DFT results

Q: What does r2SCAN+rVV10 give for GeCl₄ on hydroxylated monoclinic HfO₂(-111) with 2.3 terminal and 2.3 bridging OH per nm² (molecular adsorption, coverage 0.76 nm⁻²) (remark: not checked against measurements; at best metastable, as a reacted form is lower in r2SCAN+rVV10)?
A: The adsorption energy (negative if bound) is -1.53 eV.

Task: estimate the r²SCAN result for a Zn atom (bonded to 5 O; 3.84 Å from the defect) at an O vacancy holding one H (charge -1; as H on metal; the missing O was bonded to 2 In and 2 Zn; nearest metals Zn at 1.7 Å, Zn at 1.9 Å, In at 2.7 Å, In at 2.7 Å and Ga at 3.2 Å) in amorphous InGaZnO₄ generated with a cooling rate of 270 K/ps (remark: such values missed their lab check; a learned potential made the glass; metals trap two of the electrons, and in HSE06 such forms are almost never as stable as charge +1; includes a lasting rearrangement of the glass).
Answer: quadrupole coupling C_Q of ⁶⁷Zn 18.8 MHz and field-gradient asymmetry η 0.48

Q: What does transition-state theory on HSE06-D3(BJ)//r2SCAN+rVV10 give for the reaction O-H* + Hf(MeCp)2Me(OMe) → O-Hf(MeCp)2Me* + MeOH (Hf(MeCp)2Me(OMe) = methoxo(methyl)bis(methylcyclopentadienyl)hafnium) at a full inhibitor layer of butylphosphonic acid (bound by BuPO3H2 + OH* → PC4H10O3* + H2O; 3.4 per nm²) on amorphous SiO2 with 4.1 OH per nm² (1.45 nm² cell, gas at 10 Pa) (remark: not checked against measurements; a higher saddle may lie on the way; a spectator ligand has slipped on or left its metal; an unconfirmed saddle; one patch of a glass that a learned potential made; the slab has a lower form; with estimated vibrations)?
A: The log10 of the rate constant of the reaction from the adsorbed state in s⁻¹ (250 °C) is -22.3.

Q: What does harmonic transition-state theory on r2SCAN+rVV10//rev-vdW-DF2 give for c-[C(CHCH₂)CCHCHCH]* + O* → c-[C(CHCH₂)CCCHCH]* + OH* on Ru(10-15) (remark: the same calculation in rev-vdW-DF2 missed its lab check on barriers; the barrier may be too low, as DFT didn't follow the whole path)?
A: The log10 of the forward rate constant in s⁻¹ (200 °C, per site at unit coverages) is -4.5, the log10 of the forward rate constant in s⁻¹ (300 °C, per site at unit coverages) is -1.5, the log10 of the forward rate constant in s⁻¹ (400 °C, per site at unit coverages) is 0.7 and the log10 of the backward rate constant in s⁻¹ (300 °C, per site at unit coverages) is 2.3.